Computed values

Y5ScIn2N2 in I4/mmm
functional: PET-MAD-S 1.6 (machine-learned potential)
cell volume per atom: 21.7 Å³ per atom